Calculated properties

r2SCAN meta-GGA gives Ir₃Rh₃Mg₂C in R3m a formation energy of -0.25 eV per atom. r²SCAN+U gives CoSr₂SbO₆ in P1̄ a formation energy of -2.29 eV per atom. r²SCAN+rVV10 gives zirconium diphosphide (ZrP₂) in Pnma a formation energy of -1.11 eV per atom. r2SCAN meta-GGA gives Al₂₀V₂Th in Fd3̄m a formation energy of -0.22 eV per atom. r²SCAN+rVV10 predicts that Cu₂AgCsS₂ in C2/m has a formation energy of -0.56 eV per atom. r²SCAN+rVV10 predicts that Cd3I2 in P-3m1 has a formation energy of -0.22 eV per atom. r²SCAN+rVV10 gives Th₄AcLa in P3m1 a formation energy of 0.05 eV per atom. r²SCAN+rVV10 predicts that BeCaO₂ in P3₁21 has a formation energy of -3.12 eV per atom. As measured, Ca3Sb2 (hexagonal, P-3m1) has a formation enthalpy of -728 kJ/mol (298 K). r²SCAN+rVV10 predicts that calcium antimonide (Ca₃Sb₂) in Pnma has a formation energy of -1.22 eV per atom. r2SCAN meta-GGA gives InCdAgS₃ in R3m a formation energy of -0.59 eV per atom. r2SCAN meta-GGA gives hR24-tungsten triboride in R3̄m a formation energy of -0.31 eV per atom. r2SCAN meta-GGA gives uranium oxytelluride (UOTe) in P4/nmm a formation energy of -2.41 eV per atom. r2SCAN meta-GGA predicts that RhTe2 in Pa-3 has a formation energy of -0.43 eV per atom. GGA-PBE predicts that YCo4In in F-43m has a formation energy of -0.13 eV per atom. r2SCAN meta-GGA gives HfSiAs in Pnma a formation energy of -0.71 eV per atom. r2SCAN meta-GGA predicts that LiZnVO4 in Pna21 has a formation energy of -2.30 eV per atom.